We ran PET-OMat-S (machine-learned potential) on WNi₂Si₃ (space group R3m) and found that its c44 is 62.36 GPa, its polycrystalline Poisson's ratio ν (Hill average) is 0.357, its polycrystalline P-wave velocity is 5.503 km/s, its transverse acoustic velocity v_T in polycrystalline form is 2.595 km/s and its Debye temperature (elastic) is 361.2 K.